Calculations on the product complex of the vapor-phase ligand redistribution Ti(CH3)3F + Al(CH3)3 → Ti(CH3)4 + Al(CH3)2F (calculated as a singlet) with ωB97X-D3(BJ) yield a Al-F distance (bond that the reaction forms) of 1.84 Å and a Al-F Mayer bond order (bond that the reaction forms) of 0.52.